Simulation summary

Ru2ScP2 [I4/mmm], neutral Ru vacancy, calculated in a cell of 25 atoms by rev-vdW-DF2 => density of states within about 0.4 eV of the Fermi level 0.432 states/eV per atom
CoNbHfSi2 [C2/m] by r²SCAN => lattice constant a 9.624 Å, lattice constant b 3.817 Å, lattice constant c 9.189 Å
In3N2P [Imm2], (100) face, 7.4 Å thick film by HSE => theoretical band gap 1.43 eV
Ga2Pd2YBa [P-3m1], (11-20) face, 9.0 Å thick film by r²SCAN => work function 3.14 eV
Hf2Te3 [R-3], Se atom occupying a Te lattice site, substituted fraction x = 1/18 by HSE => density of states within about 0.4 eV of the Fermi level 0.360 states/eV per atom
MnSn2 [I4/mcm], Ta substituting for Mn, 1 in 8 by r²SCAN => lattice constant a 6.795 Å, lattice constant c 5.516 Å, mean distance from the doped site to its 10 nearest neighbours 2.881 Å, change in volume per atom -0.964 %
Na2RbCs3As2 [P3m1], (11-20) face, 10.8 Å thick film by WC => ionization energy 1.67 eV
Zn4PtLa5 [P4/mmm], (110) face, 7.8 Å thick film by r²SCAN => density of states within about 0.2 eV of the Fermi level 0.828 states/eV per atom
BiSn5Mg6 [C2/m] by r2SCAN+SOC => density of states within about 0.4 eV of the Fermi level 0.384 states/eV per atom
Sc2IrAl [Fm-3m], Y substituting for Sc, 1 in 16 by HSE => density of states within about 0.4 eV of the Fermi level 0.276 states/eV per atom
In4La3Mg2 [C2/m], (110) face, 9.0 Å thick film by HSE => density of states within about 0.2 eV of the Fermi level 0.431 states/eV per atom
NbZr3C4 [Cmmm], neutral C vacancy (next to 1 Nb and 5 Zr), calculated in a cell of 32 atoms by r2SCAN+SOC => density of states within about 0.4 eV of the Fermi level 0.230 states/eV per atom
CoNi2Au3Sn6 [C2/m] by r²SCAN => lattice constant a 12.75 Å, lattice constant b 4.121 Å, lattice constant c 8.887 Å, density 10.53 g/cm³, mean distance to the nearest neighbour 2.616 Å, β of the conventional cell 92.25 °
Zn2Ir3 [R-3m], (10-11) face, 4.7 Å thick film by SOGGA (remark: doubtful: it includes the strain energy of another functional's geometry) => surface energy 2.59 J/m²
H4NI phase III by HISS => theoretical smallest direct gap 5.238 eV, hole mass (harmonic mean over directions) 1.440 m_e
LiLuC2O6 [R-3], Hg substituting for Li, 1 in 4 by r2SCAN+D4 => theoretical gap between filled and empty levels 0.618 eV
W2Mo3AlN6 [P3m1], neutral W vacancy (site 1 of 2), 48-atom cell, from the pure elements by r2SCAN+SOC => formation energy 0.36 eV
InAu5 [P4/mmm], Ga atom occupying an In lattice site, substituted fraction x = 1/4 by PET-OMat-S (machine-learned potential) => substitution energy 0.11 eV
Cs3PoSe [P-6], neutral Se-on-Po antisite (site 2 of 2), 30-atom cell, from the pure elements by PET-MAD-S 1.6 (machine-learned potential) => formation energy -0.29 eV
InV3C2 [P6_3/mmc], neutral In-on-vanadium antisite defect (3-fold site), supercell size: 48 atoms, reference: pure elements by HSE (remark: doubtful: it includes the strain energy of another functional's geometry) => formation energy 3.56 eV
Al2Ag4Mg [R-3m] by PET-OMat-S (machine-learned potential) => formation energy -0.09 eV per atom
AgRuZrSc [P4mm] by r2SCAN+D3(BJ) => density of states within about 0.2 eV of the Fermi level 0.794 states/eV per atom, mean Fermi velocity 3.571 10⁵ m/s
ZrGe [Cmcm], neutral Zr vacancy, 24-atom cell, Zr-rich by HSE (remark: doubtful: it includes the strain energy of another functional's geometry) => formation energy 2.94 eV
CoPt2Pd [R-3m], (11-20) surface, 5.4 Å film by HSE12 => magnetic moment 0.91 μB per atom